Simulation summary

W<sub>2</sub>Sn<sub>2</sub>TeS<sub>7</sub> (P1); DFT-HSE06 (remark: doubtful: it includes the strain energy of another functional's geometry); formation energy referenced to the Cm phases of WSnTe<sub>4</sub> and WSnS<sub>4</sub>: -7.463 meV atom⁻¹